RbMg4Sb3 (R-3m), neutral Mg vacancy (4-fold site), 32-atom cell, from the pure elements by N12 => formation energy E_f 1.31 eV